PBEsol on HSE06 geometries gives the V_Zn–V_O center in zinc(II) oxide (charge +1, spin 1/2, about C1 symmetry, nucleus: O with 3 Zn at 1.89 to 1.90 Å, 3.5 Å from the atom with the most spin) an isotropic ¹⁷O hyperfine coupling a of -5.14 MHz, an axial ¹⁷O hyperfine coupling b (A∥ = a + 2b) of -11.8 MHz, a quadrupole coupling eQVzz/h of ¹⁷O of 2.48 MHz and a net spin on the atom (in its Voronoi cell) of 0.078 electrons.
PBEsol on HSE06 geometries predicts that F on O's site next to a vacancy of Ga in beta-Ga2O3 (C2/m) (charge +1, spin 3/2, on the Ga site with 4 O at a mean 1.84 Å and the O site with 3 Ga at a mean 1.91 Å, about Cs symmetry, nucleus: O with 3 Ga at 2.01 to 2.06 Å, 3.03 Å from the atom with the most spin) (remark: the ground state is unsure) has an isotropic ¹⁷O hyperfine coupling a of -9.55 MHz, an axial ¹⁷O hyperfine coupling b (A∥ = a + 2b) of -33.4 MHz, a quadrupole coupling eQVzz/h of ¹⁷O of -9.61 MHz and a net spin on the atom (in its Voronoi cell) of 0.672 electrons.
r2SCAN on HSE06 geometries gives the Hᵢ–Cl_O center in α-aluminium oxide (charge +1, spin 1/2, about C1 symmetry, nucleus: O with 4 Al at 1.78 to 1.97 Å, 2.09 Å from the atom with the most spin) (remark: this charge is never the stable one; in a test radical the isotropic part was over 25% off the all-electron value) an isotropic ¹⁷O hyperfine coupling a of -33.6 MHz and an axial ¹⁷O hyperfine coupling b (A∥ = a + 2b) of -9.67 MHz.
HSE gives the Oᵢ–Oᵢ center in monoclinic hafnium dioxide (#14) (charge -1, spin 1/2, about C1 symmetry, nucleus: O with 2 O at 2.01 to 2.27 Å and 3 Hf at 2.09 to 2.36 Å, part of the defect and with the most spin) (remark: this charge is never the stable one) an isotropic ¹⁷O hyperfine coupling a of -57.8 MHz, an axial ¹⁷O hyperfine coupling b (A∥ = a + 2b) of -93.3 MHz, a quadrupole coupling eQVzz/h of ¹⁷O of -8.07 MHz, a field-gradient asymmetry η of 0.27, a net spin on the atom (in its Voronoi cell) of 0.566 electrons and a net s spin on the atom (in its PAW sphere) of 0.011 electrons.
r2SCAN on HSE06 geometries predicts that the P_Si–F_O center in alpha-quartz silicon dioxide (#154) (charge +1, spin 1/2, about C1 symmetry, nucleus: O with 1 P at 1.54 Å and 1 Si at 1.69 Å, 1.54 Å from the atom with the most spin) (remark: this charge is never the stable one; in a test radical the isotropic part was over 25% off the all-electron value) has an isotropic ¹⁷O hyperfine coupling a of -49.1 MHz and an axial ¹⁷O hyperfine coupling b (A∥ = a + 2b) of -20.1 MHz.
PBEsol on HSE06 geometries gives the V_O–Li_Zn center in indium gallium zinc oxide (#10) (Ga and Zn ordered in rows, charge 0, spin 1/2, on the O site with 3 In and 1 Zn at a mean 2.12 Å, about Cs symmetry, nucleus: O with 1 Zn at 2.03 Å and 3 In at 2.13 to 2.19 Å, 3.94 Å from the atom with the most spin) (remark: this charge is never the stable one) an isotropic ¹⁷O hyperfine coupling a of -70.0 MHz, an axial ¹⁷O hyperfine coupling b (A∥ = a + 2b) of -9.03 MHz, a quadrupole coupling eQVzz/h of ¹⁷O of 1.43 MHz and a net spin on the atom (in its Voronoi cell) of 0.067 electrons.
HSE gives the Hᵢ–N_O center in anatase titania (charge +1, spin 1/2, about Cs symmetry, nucleus: O with 3 Ti at 1.94 to 1.96 Å, 2.9 Å from the atom with the most spin, mean of 2 alike) (remark: this charge is never the stable one) an isotropic ¹⁷O hyperfine coupling a of -5.63 MHz, an axial ¹⁷O hyperfine coupling b (A∥ = a + 2b) of -4.72 MHz, a quadrupole coupling eQVzz/h of ¹⁷O of -1.34 MHz, a field-gradient asymmetry η of 0.77, a net spin on the atom (in its Voronoi cell) of 0.027 electrons and a net s spin on the atom (in its PAW sphere) of 0.001 electrons.
r2SCAN on HSE06 geometries predicts that N on O's site next to interstitial H in HfSiO4 (I41/amd) (charge +1, spin 1/2, about C1 symmetry, nucleus: O with 1 Si at 1.64 Å and 2 Hf at 2.14 to 2.29 Å, 2.64 Å from the atom with the most spin) (remark: this charge is never the stable one; in a test radical the isotropic part was over 25% off the all-electron value) has an isotropic ¹⁷O hyperfine coupling a of -13.9 MHz and an axial ¹⁷O hyperfine coupling b (A∥ = a + 2b) of -4.69 MHz.
r2SCAN on HSE06 geometries gives the V_O–C_O center in ordered Hf₀.₅Zr₀.₅O₂ (#7) (polar orthorhombic phase, Hf and Zr in alternate (001) planes, charge +3, spin 1/2, on the O site with 1 Hf and 2 Zr at a mean 2.11 Å and the O site with 2 Hf and 1 Zr at a mean 2.11 Å, about C1 symmetry, nucleus: O with 2 Hf at 2.08 to 2.22 Å and 2 Zr at 2.14 to 2.25 Å, 4.23 Å from the atom with the most spin) (remark: in a test radical the isotropic part was over 25% off the all-electron value) an isotropic ¹⁷O hyperfine coupling a of -9.14 MHz and an axial ¹⁷O hyperfine coupling b (A∥ = a + 2b) of -3.61 MHz.
r2SCAN on HSE06 geometries predicts that As on O's site in monoclinic ZrO2 (P21/c) (charge +2, spin 1/2, on the O site with 3 Zr at a mean 2.09 Å, about C1 symmetry, nucleus: O with 3 Zr at 2.04 to 2.15 Å, 2.67 Å from the atom with the most spin) (remark: this charge is never the stable one; in a test radical the isotropic part was over 25% off the all-electron value) has an isotropic ¹⁷O hyperfine coupling a of -17.1 MHz and an axial ¹⁷O hyperfine coupling b (A∥ = a + 2b) of -6.62 MHz.
r2SCAN on HSE06 geometries predicts that the Oᵢ–Pt_Si center in elemental silicon (charge -1, spin 1/2, about Cs symmetry, nucleus: O with 2 Si at 1.61 to 1.63 Å, part of the defect, 3.02 Å from the atom with the most spin) (remark: sensitive to the k-mesh; in a test radical the isotropic part was over 25% off the all-electron value) has an isotropic ¹⁷O hyperfine coupling a of 1.18 MHz and an axial ¹⁷O hyperfine coupling b (A∥ = a + 2b) of -0.07 MHz.
DD-PBE0 on HSE06 geometries gives the Oᵢ–Hᵢ center in 4H-carborundum (4H polytype, charge 0, spin 1/2, about C1 symmetry, nucleus: O with 1 C at 1.41 Å and 2 Si at 1.73 to 1.87 Å, part of the defect, 1.87 Å from the atom with the most spin) (remark: this charge is never the stable one) an isotropic ¹⁷O hyperfine coupling a of -62.7 MHz, an axial ¹⁷O hyperfine coupling b (A∥ = a + 2b) of -0.34 MHz, a quadrupole coupling eQVzz/h of ¹⁷O of 9.54 MHz and a net spin on the atom (in its Voronoi cell) of 0.012 electrons.
HSE gives Zn_Si in sinoite (disilicon dinitride oxide) (charge +1, spin 3/2, about C1 symmetry, nucleus: O with 1 Si at 1.58 Å and 1 Zn at 1.81 Å, 2.97 Å from the atom with the most spin) (remark: not fully relaxed) an isotropic ¹⁷O hyperfine coupling a of -4.36 MHz, an axial ¹⁷O hyperfine coupling b (A∥ = a + 2b) of -2.96 MHz, a quadrupole coupling eQVzz/h of ¹⁷O of -4.00 MHz, a field-gradient asymmetry η of 0.55, a net spin on the atom (in its Voronoi cell) of 0.054 electrons and a net s spin on the atom (in its PAW sphere) of 0.002 electrons.